{"compound": "wurtzite AlN", "system": "aluminum-site cobalt (CoAl), charge -1, spin 3/2, about C3v symmetry, nucleus: Al with 4 N at 1.89 Å, 4.99 Å from the atom with the most spin", "method": "DD-PBE0 on HSE06 geometries", "²⁷Al quadrupolar coupling constant [MHz]": 0.54, "N↑ − N↓ in the atom's Voronoi cell [electrons]": 0.001}
{"compound": "alpha-Al₂O₃", "space_group": "R-3c", "system": "gallium–calcium defect pair (GaAl–CaAl), charge 0, spin 1/2, about C1 symmetry, nucleus: Al with 6 O at 1.81 to 2.03 Å, 2.0 Å from the atom with the most spin", "method": "DFT-HSE06", "²⁷Al quadrupolar coupling constant [MHz]": 4.95, "η_EFG": 0.26, "N↑ − N↓ in the atom's Voronoi cell [electrons]": -0.007, "site-projected net spin of s character (PAW sphere) [electrons]": -0.002, "PAW-sphere p spin population of the atom [electrons]": -0.003, "N_d↑ − N_d↓ in the atom's PAW sphere [electrons]": -0.002}